{"formula": "monoclinic Ca5Li2", "sg": "#15", "case": "cell parameters taken from Ca5Au2", "xc": "r2SCAN", "DOS within ~0.4 eV of EF [states/eV per atom]": 0.982}
{"formula": "Ru2NiRhAl2", "sg": "P4mm", "case": "at 5 GPa", "xc": "r2SCAN", "DOS within ~0.4 eV of EF [states/eV per atom]": 0.821}
{"formula": "rhombohedral Au3NiSn3", "sg": "#148", "xc": "HSE06", "DOS within ~0.4 eV of EF [states/eV per atom]": 0.335}
{"formula": "tetragonal ordered La2Zn0.5Cd0.5As4", "sg": "#121", "case": "under uniaxial strain of +1.5% in the [100] direction", "xc": "PBEsol", "DOS within ~0.4 eV of EF [states/eV per atom]": 0.286, "strain-induced change in total energy [meV atom⁻¹]": 2.087, "uniaxial stress (tension positive) [GPa]": 1.861}